First-principles data

| compound | case | theory | remark | intrinsic atomic orbital (IAO) charge on the In center [e] | partial charge on the leaving nitrogen from intrinsic atomic orbital analysis [e] | Wiberg bond index of the forming In–O bond |
|---|---|---|---|---|---|---|
| second transition state in the aqueous oxidation of the In-N bond of InCl2(H2O)-NH2 (a cluster model of InN) by H2O2 | 3 further explicit waters, etchant at 1 mol/L, multistep oxidation; at this point: In-O forms, N-O forms, In-N breaks and O-O breaks | ωB97M-V/SMD//B3LYP-D4 | probably too high, as this functional overestimates saddles with a long O-O bond | 1.34 | -0.73 | 0.24 |